Ru(0001)-(2×2) with 0.25 ML of O in hcp sites, Cl atom (in a molecule with no bond to the surface; bonded to 2 F) of intact adsorbed ClF3, 0.99 nm⁻² coverage by r2SCAN on r2SCAN+rVV10 geometries (remark: partly dissociated, with a bond stretched by over 18%; at best metastable, as a reacted form is lower) => ground-state Bader charge of Cl 1.12 e
Si(100)-(2×1) with every dimer capped by one OH and one H, the OH groups aligned on one side of the row, Cl atom (bonded to Hf; one of 4 alike) of intact adsorbed HfCl4, 0.85 nm⁻² coverage by r2SCAN on r2SCAN+rVV10 geometries => ground-state Bader charge of Cl -0.63 e, QTAIM charge of Cl in the presence of the core hole, including the hole's charge 0.06 e, adsorbate Bader electron gain in the core-hole state (overstates charge transfer) 0.12, highest minus lowest initial-state Cl 2p3/2 core-level shift (CLS) among like atoms 0.07 eV